First-principles data

According to transition-state theory on rev-vdW-DF2//r2SCAN+rVV10 (no better than guessing on published processes), the initial uptake of MoCl5 after the inhibitor benzotriazole (100 Pa; a layer with a one-molecule gap in each cell wherever it stays) on bare TiN(100) versus amorphous SiO2 with 4.1 OH per nm² (precursor at 10 Pa) (remark: this method missed its lab check on sticking probabilities; first steps on ideal surfaces, not a film's selectivity; one patch of a glass that a learned potential made; the limits are for a further step that takes 1 s or no time; the slab has a lower form; this approach missed its lab check on selectivity; uptake on SiO2 may be too low; uptake on TiN(100) is rough) has a lower limit of log10 of the uptake rate on TiN(100) over that on SiO2 (400 °C) of -9.8 and a upper limit of log10 of the uptake rate on TiN(100) over that on SiO2 (400 °C) of -7.8.